Computed values

## O$_{2}$SnZn in P4mm, no. 99
PBE+D3(BJ) results
frequency of the lowest Γ-point optical mode (negative values denote imaginary frequencies): 144.5 cm^-1
average high-frequency dielectric constant: 6.142
directionally averaged long-wavelength refractive index: 2.478

## F$_{5}$Li$_{4}$Na in R$\bar{3}$m, no. 166
PET-MAD-S 1.6 (machine-learned potential) results
frequency of the lowest Γ-point optical mode (negative values denote imaginary frequencies): 99.92 cm^-1

## C$_{5}$Hf$_{4}$Nb in R$\bar{3}$m, no. 166
SevenNet-0 (machine-learned potential) results
frequency of the lowest Γ-point optical mode (negative values denote imaginary frequencies): 76.89 cm^-1

## As$_{2}$In$_{3}$P in Imm2, no. 44
DFT-PBEsol results
frequency of the lowest Γ-point optical mode (negative values denote imaginary frequencies): 53.43 cm^-1

## Ga2AlBN4 in Cm
MACE-MPA-0 (machine-learned potential) results
frequency of the lowest Γ-point optical mode (negative values denote imaginary frequencies): -216.2 cm^-1

## CdHgS2 in R3m, -0.5% uniaxial strain along [11-20]
DFT-PBE results
frequency of the lowest Γ-point optical mode (negative values denote imaginary frequencies): 31.43 cm^-1

## PtSiV in P$\bar{6}$2m, no. 189
PET-OMat-S (machine-learned potential) results
remark: not the ground state
frequency of the lowest Γ-point optical mode (negative values denote imaginary frequencies): 91.75 cm^-1

## platinum diselenide, free-standing 2D crystal
GFN1-xTB (tight binding) results
frequency of the lowest Γ-point optical mode (negative values denote imaginary frequencies): 145.3 cm^-1

## Ca$_{2}$HfO$_{6}$Zr in P4/mmm, no. 123
DFT-PBE results
frequency of the lowest Γ-point optical mode (negative values denote imaginary frequencies): -165.2 cm^-1

## HgMgTe$_{4}$Zn$_{2}$ in P$\bar{4}$m2, no. 115
PBE+D3 results
frequency of the lowest Γ-point optical mode (negative values denote imaginary frequencies): 16.08 cm^-1

## MgO$_{2}$Zn in Pmc2$_{1}$, no. 26, ε_[100] = +1%, uniaxial
PET-MAD-S 1.6 (machine-learned potential) results
frequency of the lowest Γ-point optical mode (negative values denote imaginary frequencies): 100.6 cm^-1

## trigonal Te in P3121
PBE+D3(BJ) results
frequency of the lowest Γ-point optical mode (negative values denote imaginary frequencies): 78.20 cm^-1

## Lu2GaAlO6 in R3
DFT-PBE results
frequency of the lowest Γ-point optical mode (negative values denote imaginary frequencies): 120.1 cm^-1
average high-frequency dielectric constant: 4.077

## RuNbN2 in P4/mmm, at 6 GPa
PET-MAD-S 1.6 (machine-learned potential) results
frequency of the lowest Γ-point optical mode (negative values denote imaginary frequencies): -219.9 cm^-1

## CsK in Pm$\bar{3}$m, no. 221, under biaxial strain of -3% in the (001) plane, other dimensions fixed
DFT-PBEsol results
frequency of the lowest Γ-point optical mode (negative values denote imaginary frequencies): 58.20 cm^-1

## GaInTe$_{2}$ in I222, no. 23, biaxial ε$_{∥}$ = -1.5%, (001) plane
DFT-PBE results
frequency of the lowest Γ-point optical mode (negative values denote imaginary frequencies): -37.93 cm^-1